Calculated properties

[HSE06] aluminum nitride (AlN), silicon–sulfur complex (Si_{Al}–S_{N}), charge +1, spin 1/2, about Cs symmetry, nucleus: Al with 4 N at 1.87 to 1.90 Å, 4.94 Å from the atom with the most spin, mean of 2 alike (remark: the isotropic part lacks core polarization): smallest-magnitude principal value of the ²⁷Al hyperfine tensor = 21.6 MHz, intermediate-magnitude principal value of the ²⁷Al hyperfine tensor = 21.7 MHz, aluminum-27 A-tensor principal value with the largest magnitude = 25.1 MHz
[HSE06] corundum (aluminium oxide), zinc–germanium complex (Zn_{Al}–Ge_{Al}), charge -1, spin 1/2, about C3 symmetry, nucleus: Al with 6 O at 1.85 to 2.00 Å, 3.56 Å from the atom with the most spin, mean of 3 alike (remark: this charge is never the stable one; the isotropic part lacks core polarization): smallest-magnitude principal value of the ²⁷Al hyperfine tensor = 2.69 MHz, intermediate-magnitude principal value of the ²⁷Al hyperfine tensor = 3.13 MHz, aluminum-27 A-tensor principal value with the largest magnitude = 5.05 MHz